Computed values

PBE0-D3(BJ)//ωB97X-D3(BJ) run on gas-phase electron-impact dissociative ionization AlH(OH) + e⁻ → H⁺ + Al(OH) + 2e⁻ (remark: not checked against measurements) finished: thermodynamic threshold energy at 0 K = 15.15 eV
r²SCAN+rVV10 run on GaMe3 adsorbed on bare Si0.5Ge0.5(100), with buckled dimers (p(2×2)), coverage 0.82 per nm², reacted: split into GaC2H6 (on Ge) and CH3 (on Si), 1 Ga-C bond opened (remark: one random arrangement of the alloy) finished: shortest bond from adsorbate Ga to surface Ge = 2.42 angstrom, shortest bond from adsorbate C to surface Si = 1.88 angstrom
LAK ΔSCF on r²SCAN geometries run on In-Ga-Zn oxide (amorphous, 1:2:1 metal atomic ratio), Zn atom (with a share of the trapped electrons; neighbours O at 1.98, 2.12 and 2.18 Å; nearest metal Zn at 2.47 Å; 3.6 Å from the defect) at interstitial H (charge -1; as a hydroxyl; nearest metals Ga at 2.5 Å, Ga at 2.6 Å, Ga at 2.6 Å, In at 2.7 Å and Ga at 3.4 Å) (remark: not checked against measurements; a learned potential made the glass; metals trap two of the electrons, and in HSE06 such forms are almost never as stable as charge +1; includes a lasting rearrangement of the glass; without the cell's charged background, about 0.2 eV higher per unit of positive charge) finished: ΔBE(Zn 2p) relative to the Zn mean in the defect-free film = 0.12 eV
PBEsol run on chlorine-terminated Si(001) 2×1 surface, band of the Ge-Cl stretch of Cl bonded to Ge (one mode per cell) at the reacting site before the step GeH4(g) + Cl* → GeH3* + HCl(g) (at a surface Ge atom next to Si), cell area 2.4 nm² finished: bond length averaged over the stretching bonds = 2.167 angstrom
PBEsol + transition-state theory with r²SCAN vibrations run on tetragonal dihafnium silicide (Hf2Si) [I4/mcm, #140], missing hafnium atom (VHf) (remark: the same calculation in r2SCAN missed its lab check on diffusion in compounds) finished: base-10 logarithm of the point-defect diffusivity (cm²/s) at 300 °C for migration within the basal plane = -17.8
HSE06 (partly with r²SCAN force constants) + T-matrix and Boltzmann transport run on magnesium monoxide (MgO), iron dopant on a magnesium site (FeMg), defect charge +1, spin moment 5 μ_B, concentration 1·10²⁰ cm⁻³, neglecting scattering by free electrons and holes (remark: the same calculation in r2SCAN missed its lab check on dopants that give free carriers; leaves out scattering by the defect's spin or reorientation) finished: LTC at 300 K with the defect modelled solely by its mass difference ΔM = 47.9 W/m·K
r²SCAN+rVV10 run on anatase TiO2 supercell of 12 formula units with 4 Ti replaced by Al and 2 O vacancies, one SQS supercell, lattice and ions fully relaxed (remark: this method missed its lab check; these methods wrongly put other TiO2 phases below rutile) finished: total energy with respect to the rutile phase = -88.6 meV per formula unit
ωB97X-D3(BJ) run on gaseous SnH3(NEt2)⁺, doublet, cation of: (diethylamido)trihydridotin finished: Hirshfeld atomic charge of Sn = 0.57 e, Hirshfeld charge per terminal H on the central Sn atom = -0.04 e, diethylamido (NEt2) Hirshfeld group charge = 0.55 e, Sn Hirshfeld spin population = 0.02, Hirshfeld spin population per terminal H on the central Sn = 0.01, NEt2 Hirshfeld spin population = 0.96
PBE0-D3(BJ)/SMD//B3LYP-D4 run on the aqueous cleavage of the Si-O bond of SiF3-OSiH3 (a cluster model of SiO2) by H2SO4, 3 further explicit waters, etchant at 1 mol/L, its parts already together, associative path (remark: this method missed its lab check; in ωB97M-V/SMD it lies below a neighboring minimum, so is no barrier from that side) finished: G(TS1) − G(separated reactants) for Si–O formation at 25 °C = 45.4 kJ/mol, Gibbs free energy change from the isolated reactants to the second transition state (hydrogen transfer) at 25 °C = 60.3 kJ/mol
r²SCAN run on rhombohedral IGZO (ZnInGaO4) [R3m, #160], hafnium dopant on a gallium site (HfGa), ordered model, q = +1 finished: on-site spring constant k_min of hafnium in the most compliant direction = 25.1 eV/Å², Hf self-force constant in the principal direction of intermediate stiffness = 34.4 eV/Å², on-site force constant of Hf along the stiffest direction = 34.4 eV/Å²
RPBE ΔSCF on r²SCAN+rVV10 geometries run on (0001) face of ruthenium with 25% of its hcp hollows filled by oxygen in a 2×2 superstructure, surface Ru atom (bonded to 9 Ru, and to Cl of the adsorbate; 1.2 Å below the adsorbate-free surface's top heavy atom; one of 4 alike) beside reacted MoCl5 (split into Cl4Mo (on Ru) and Cl (on Ru)), surface coverage 0.99 nm⁻² (remark: its lab check passed, but had no case like this; other products may be lower) finished: Ru 3d5/2 core-electron binding energy (CEBE) from E_F on a scale anchored to one measured line = 279.61 eV, Ru 3d5/2 relative binding energy (substrate line set to zero) = -0.38 eV
PBEsol + Landauer transport run on O interstitial at the asymmetric Σ17 (1 -5 5)/(-7 -1 1) grain boundary in bcc Mo (misorientation 61.9°), number 3 of 60 candidate sites, most stable first, ranked by a machine-learned force field, solute areal density 0.71 nm⁻² (remark: the same calculation in r2SCAN missed its lab check on pure metals' clean boundaries; the solute changed the boundary's structure) finished: increase in resistance-area product over the clean boundary = 0.039 fΩ m², area-normalized resistance = 0.938 fΩ m², average electron reflection coefficient, incident from the (1 -5 5) grain = 52.7 %, average electron reflection coefficient, incident from the (-7 -1 1) grain = 55.0 %, Landauer conductance divided by cross-sectional area = 0.5739 ×10¹⁵ S/m²
PBE0-D3(BJ)//ωB97X-D3(BJ) run on the gas-phase reaction Mo(CO)5 + Si(OH)(OSiH3)3 → MoH(OSi(OSiH3)3)(CO)5, second reactant: a molecular model of a lone silanol; surface modeled: silica (remark: not checked against measurements; the product's new H bridges the metal and a ligand's carbon) finished: enthalpy change from reactants to products at 298 K = 18.2 kJ/mol
HSE06 on r²SCAN geometries run on amorphous In-Ga oxide (In:Ga = 1:5), In atom (neighbours O at 2.00, 2.04, 2.23, 2.28, 2.45 and 2.47 Å; nearest metal Ga at 3.30 Å; 5.88 Å from the defect) at an O vacancy holding one H (charge 0; as H on metal; the missing O was bonded to 3 Ga; nearest metals Ga at 1.8 Å, Ga at 1.9 Å, Ga at 2.2 Å, Ga at 3.3 Å and In at 3.9 Å) (remark: not checked against measurements; a learned potential made the glass; the structure isn't a minimum in HSE06; this method's Ga and In couplings were 30 to 70% too small in two measured radicals; the isotropic part lacks core polarization; this form is never the stable one in HSE06) finished: ¹¹⁵In hyperfine tensor average (A_xx + A_yy + A_zz)/3 = 76.7 MHz, principal value of A(¹¹⁵In) with the smallest magnitude = 75.4 MHz, principal hyperfine parameter A_ii of ¹¹⁵In (second largest in magnitude) = 75.8 MHz, largest-magnitude principal value of the ¹¹⁵In hyperfine tensor = 79.1 MHz
scalar-relativistic r²SCAN run on neutral Ni atom interacting with a neutral Cs atom in vacuum, unrestricted formalism, lowest electronic state obtained finished: net number of unpaired electrons at 0.7 Å = 1, net number of unpaired electrons at 0.8 Å = 1, net number of unpaired electrons at 0.9 Å = 1, net number of unpaired electrons at 1 Å = 1, net number of unpaired electrons at 1.1 Å = 1, net number of unpaired electrons at 1.2 Å = 1
r²SCAN run on the (211) twin boundary in rutile TiO2 (remark: not checked against measurements; may depend on the cell's size) finished: ideal fracture energy referenced to plain, relaxed crystal surfaces = 1.76 J/m²
r²SCAN run on In-Ga-Zn oxide (amorphous, 1:4:1 metal atomic ratio), O atom (bonded to 1 In and 2 Ga; 3.02 Å from the defect) at an O vacancy holding two H (charge 0; as two H on metals; the missing O was bonded to 1 In and 2 Ga; nearest metals Ga at 2.1 Å, Ga at 2.4 Å, In at 2.5 Å, Ga at 2.9 Å and Ga at 3.3 Å) (remark: such values missed their lab check; a learned potential made the glass) finished: NQCC C_Q for ¹⁷O = 5.84 MHz, EFG asymmetry parameter η = 0.23
PBEsol + Landauer transport run on junction of two fcc Cu(001) electrodes with 15.6 O atoms per nm² between them, from bottom to top, no twist between close-packed directions (remark: the same calculation in r2SCAN missed its lab check on sharp joins of pure metals; an idealized interface; its magnetic state is unsure; a lower structure may exist) finished: area-normalized resistance = 3.22 fΩ m², average electron reflection coefficient = 78.2 %, Landauer conductance divided by cross-sectional area = 0.2431 ×10¹⁵ S/m²
PBE0-D3(BJ) run on gaseous Al(nacnac)3, nacnac: N,N'-dimethyl-2,4-pentanediiminato finished: shortest Al-N bond length (center to ligand) = 2.003 angstrom, longest center-to-ligand Al-N distance = 2.058 angstrom, central Al atomic charge from intrinsic atomic orbitals = 1.01 e, Bader charge of the central Al atom = 2.53 e
r²SCAN on r²SCAN+rVV10 geometries run on a free-standing (100) film of 12 cation layers cut from polar orthorhombic (Pca21) HfO2, polar axis c, bare (remark: not checked against measurements) finished: surface energy γ (mean of both faces) = 1.71 J/m², energy with respect to the bulk monoclinic (P21/c) phase = 285.9 meV per cation, energy of the parent bulk crystal relative to the bulk monoclinic (P21/c) phase = 61.7 meV per cation, absolute vacuum-level difference between the two surfaces = 0.00 eV
RPBE on r²SCAN geometries run on Ru-site Ta in amorphous Ru37Ta37N26, unweighted average over sites (remark: not checked against measurements; a learned potential made the glass; some hops end in hardly any well; only 1 site gave a value; sites were chosen for an easy hop of the host's atom) finished: activation barrier for a jump into an adjacent vacant Ru site = 1.61 eV, vacancy-mechanism activation energy referenced to Ru self-diffusion, ΔE_m − E_b with E_b positive for attraction = -0.47 eV
CCSD(T)//ωB97X-D3(BJ) run on gaseous PFBr, name: bromofluorophosphorus (remark: not checked against measurements) finished: VIE = 8.75 eV, IE_ad = 8.57 eV, vertical electron affinity = 1.12 eV, adiabatic electron affinity = 1.36 eV, vertical photodetachment energy of the anion = 1.55 eV
r²SCAN run on bixbyite In2O3 [Ia-3], interstitial N (remark: the spin is unsure; a lower state may be missing) finished: number of unpaired electrons per defect of charge +3 = 0.0, number of unpaired electrons per defect of charge +2 = 1, number of unpaired electrons per defect of charge +1 = 2, number of unpaired electrons per defect of charge 0 = 1, N site-projected magnetic moment inside the PAW augmentation sphere, defect charge +2 = 0.50 Bohr magnetons, N site-projected magnetic moment inside the PAW augmentation sphere, defect charge +1 = 0.78 Bohr magnetons
PBE0-D3(BJ)//ωB97X-D3(BJ) run on the gas-phase dissociation AlBr3(C2H4) → AlBr2(C2H4) + Br (remark: not checked against measurements) finished: bond cleavage energy at 0 K = 3.54 eV
B2GP-PLYP-D3(BJ)//ωB97X-D3(BJ) run on gas-phase dissociative ionization e⁻ + NiCl2(OMe2) → NiCl(OMe2) + Cl⁺ + 2 e⁻ (remark: not checked against measurements; the double hybrid and the other functionals disagree) finished: thermodynamic threshold energy at 0 K = 15.71 eV
r²SCAN on HSE06 geometries run on diamond-cubic Ge [Fd-3m], vacancy of Ge next to a vacancy of Ge, at the measured lattice, charge -3, spin 1/2, about C1 symmetry, nucleus: Ge with 4 Ge at 2.46 to 2.52 Å, 5.63 Å from the atom with the most spin (remark: probably depends on the cell's size; sensitive to the k-mesh; rough, as it's sensitive to the k-mesh; the isotropic part lacks core polarization) finished: ⁷³Ge Fermi contact hyperfine interaction = -21.4 MHz, anisotropic ⁷³Ge hyperfine coupling constant b (A∥ = a + 2b) = -1.64 MHz
ωB97M-V//r²SCAN+rVV10 run on hydroxylated α-cristobalite SiO2(101) with 4.9 single silanols per nm², reaction O-SiH2(NEt2)* + N2O → O-SiH(NEt2)(OH)* + N2 (oxidant's insertion; following O-H* + SiH2(NEt2)2 → O-SiH2(NEt2)* + HNEt2; the grafted Si is bonded to one O of the surface), 1.63 nm² surface cell (remark: not checked against measurements) finished: adsorption energy before reaction, E(adsorbed) − E(separated) = -0.27 eV, reaction energy after desorption of the gaseous product, relative to the separated reactants = -4.62 eV, reaction energy ΔE, separated reactants → separated products, at the most favorable site found = -4.87 eV, reaction energy to the adsorbed product state, referenced to the separated reactants, before desorption = -4.81 eV, desorption energy E_des (gaseous product) = 0.19 eV
r²SCAN+rVV10 run on amorphous Al2O3 surface bearing 7.2 OH groups per nm², reaction O-[C4H12NSi]* + AlMe2(OiPr) → O-AlMe(OiPr)* + [C4H12NSi]Me (AlMe2(OiPr) = isopropoxodimethylaluminium) at a full inhibitor layer of bis(dimethylamino)dimethylsilane (bound by SiMe2(NMe2)2 + H* → SiC4H12N* + C2H7N; 1.8 per nm²), 1.11 nm² supercell (remark: one patch of a glass that a learned potential made; the slab has a lower form) finished: Si–C distance of the forming or breaking bond in the activated complex = 2.11 angstrom, Al–O distance of the forming or breaking bond in the activated complex = 1.95 angstrom, Si–O distance of the forming or breaking bond in the activated complex = 1.77 angstrom, Al–C distance of the forming or breaking bond in the activated complex = 2.29 angstrom
RPBE//rev-vdW-DF2 run on α-moly disilicide (remark: not checked against measurements) finished: free energy of formation at 200 °C from harmonic phonons = -0.455 eV per atom, free energy of formation at 300 °C from harmonic phonons = -0.453 eV per atom, free energy of formation at 400 °C from harmonic phonons = -0.451 eV per atom
PBEsol on r²SCAN geometries run on cubic titanium(III) nitride (TiN) [Fm-3m, #225], manganese dopant on a nitrogen site (MnN), chemical-potential range limited by precipitation of the pure elements or by vacancies forming spontaneously, without other compounds as competing phases (remark: not checked against measurements) finished: dissolution energy of Mn from bulk Mn (Ti-rich) = 4.82 eV, dissolution energy of Mn from bulk Mn (N-rich) = 7.36 eV
r²SCAN run on O vacancy holding one H in amorphous In-Ga oxide (In:Ga = 3:1), +1 charge state, H–In bond lengths 1.89 Å and 1.97 Å, shortest H···O distance 2.87 Å (remark: a learned potential made the glass; this method's wavenumbers just missed their lab check) finished: largest harmonic wavenumber of the hydrogen vibrations = 1439 cm⁻¹, Bader charge of H = -0.46 e
r²SCAN+rVV10 run on hydroxylated β-Ga2O3(010) surface (5.8 terminal OH nm⁻², 5.8 bridging OH nm⁻²), reaction O-GaMe2* + N2O → O-GaMe(OMe)* + N2 (oxidant's insertion; following O-H* + GaMe3 → O-GaMe2* + CH4; the grafted Ga is bonded to one O and one OH of the surface), 1.37 nm² surface cell (remark: not checked against measurements) finished: adsorption energy before reaction, E(adsorbed) − E(separated) = -0.42 eV, reaction energy after desorption of the gaseous product, relative to the separated reactants = -2.83 eV, reaction energy ΔE, separated reactants → separated products, at the most favorable site found = -3.38 eV, reaction energy to the adsorbed product state, referenced to the separated reactants, before desorption = -3.04 eV, desorption energy E_des (gaseous product) = 0.21 eV